DFT results

HBr adsorbed on bare Mo(110), coverage 0.89 per nm², intact | RPBE (remark: at best metastable, as a reacted form is lower in r2SCAN+rVV10) | shortest adsorbate–surface Br–Mo distance: 2.84 angstrom
CH3Br* on Si-terminated Mo3Si(110) | rev-vdW-DF2 | shortest Br-Mo distance (adsorbate Br, surface Mo): 2.77 angstrom | intramolecular C–H bond length of the adsorbed species: 1.09 angstrom | intramolecular C–Br bond length of the adsorbed species: 1.98 angstrom
atomic Br adsorbed on Mo/N-terminated β-Mo2N(001) | rev-vdW-DF2 | shortest Br-Mo distance (adsorbate Br, surface Mo): 2.86 angstrom